[RPBE] SrCaCu3O5 (Imm2) (remark: doubtful: the cell and its end members may not have kept one structure): enthalpy of mixing ΔH_mix from the Immm end members Sr2Cu3O5 and Ca2Cu3O5 = 7.442 meV atom⁻¹